Q: What does WC give for a thin film exposing the (001) face of Au$_2$Ti (approximately 13 Å thick, with Hg on the outermost Au sites)?
A: The work function φ is 4.56 eV.

Q: What does PBEsol give for NbTaAsP(010) surface (Imm2) (6.8 Å thick film)?
A: The work function φ is 4.71 eV.

Task: estimate the rev-vdW-DF2 result for a free-standing 2D crystal of GeSb$_2$Se$_4$ (R3m) (2 monolayers) (remark: doubtful).
Answer: work function φ 4.69 eV

Q: What does r2SCAN give for SnGe$_4$C(11-20) surface (P3m1) (7.7 Å thick film)?
A: The work function φ is 4.31 eV.